First-principles data

* triclinic TaF (space group P-1, No. 2): r²SCAN theoretical density 10.81 g/cc, formation energy ΔE_cp relative to the most competing phases 100 meV per atom, cohesive energy 6.41 eV atom⁻¹, electronic density of states at the Fermi level N(E_F) 0.44 per eV per atom
* monoclinic Y2Sr2Se5 (space group C2/m, No. 12), spin-restricted: r²SCAN average volume per atom 30 Å3/atom
* tetragonal AlBN2 (space group I-42d, No. 122): r²SCAN theoretical density 3.43 g/cc, formation energy ΔE_cp relative to the most competing phases 275 meV per atom, cohesive energy 6.07 eV atom⁻¹
* monoclinic SnCoY2O6 (space group P21/c, No. 14): r2SCAN+U+rVV10 computed minimum direct energy gap 3.46 eV
* orthorhombic MoTiCuS4 (space group Imma, No. 74): r²SCAN computed bandgap energy 0.0 eV
* orthorhombic AlCr4B4 (space group Immm, No. 71): r²SCAN theoretical density 5.80 g/cc, cohesive energy 5.12 eV atom⁻¹, electronic density of states at the Fermi level N(E_F) 0.32 per eV per atom
* cubic Co20Ti3B6 (space group Fm-3m, No. 225), (111) surface plane: r²SCAN work function φ 4.6 eV
* trigonal GaZnN2 (space group P3m1, No. 156): r²SCAN formation energy ΔE_cp relative to the most competing phases 39 meV per atom
* tetragonal Ce2SrSe4 (space group I-42d, No. 122): r²SCAN (remark: not an altermagnet) current spin polarization along the optimal direction 0.00 %, maximum altermagnetic splitting ΔE_max 0.00 eV, avg. altermagnetic splitting ΔE_avg 0.000 eV
* tetragonal Au2BaGe (space group I-42d, No. 122): r2SCAN+rVV10 theoretical density 9.09 g/cc, formation energy ΔE_cp relative to the most competing phases 263 meV per atom, cohesive energy 3.85 eV atom⁻¹, electronic density of states at the Fermi level N(E_F) 0.16 per eV per atom
* monoclinic SnIn2Ti (space group P2/m, No. 10): r²SCAN E(lowest non-FM order) − E(FM) -20 meV per magnetic atom
* monoclinic ZrGa2NiN4 (space group Cm, No. 8): r²SCAN formation enthalpy -0.7 eV atom⁻¹
* rhombohedral TaTiMgNaO6 (space group R3, No. 146): PBEsol shear modulus G 78 GPa, elastic modulus 200 GPa
* monoclinic CoMgSb6 (space group C2/m, No. 12): r2SCAN+rVV10 theoretical density 6.34 g/cc, formation energy ΔE_cp relative to the most competing phases 117 meV per atom, cohesive energy 3.01 eV atom⁻¹, electronic density of states at the Fermi level N(E_F) 0.23 per eV per atom
* BaCo2NbN3 (space group Cc): r²SCAN magnetic moment 0.0 μB/atom
* orthorhombic Zn4O2NF (space group Cmcm, No. 63): r²SCAN formation enthalpy -1.3 eV atom⁻¹